Calculated properties

(100)-oriented monoclinic Ti$_6$Ni$_2$N surface (C2/m, #12), d$_{slab}$ = 15.1 Å by DFT (r2SCAN) -> workfunction 4.6 eV
orthorhombic Hf$_5$NbPd$_4$Al$_6$ (Amm2, #38) by DFT (PBEsol) -> mean atomic volume 18 Å3/atom
monoclinic CaHfGeO$_5$ (C2/c, #15), substitutional Cl impurity at the O site ($\mathrm{Cl_{O}}$) (site 1 of 3), 1 in every 20 substituted by DFT (PBEsol) -> ΔE$_{sub}$ 3.9 eV
As2Se3 (C2/m) by DFT-LDA -> computed width of the largest electronic gap close to E$_F$ 0.501 eV, computed ε(lowest unoccupied) − ε(highest occupied) 0.501 eV [observed: As2Se3 (phase not stated): optical gap = 1.78 eV (single crystal, 298 K, photon energy where absorption coefficient is 100 cm-1)]